| crystal | symmetry | case | functional | electronic DOS in a window of about ±0.4 eV centered on the Fermi energy [states/eV per atom] |
|---|---|---|---|---|
| V7Ti | R-3m | neutral vanadium-site vacancy (next to 1 Ti and 7 V), supercell of 32 atoms | HISS | 0.930 |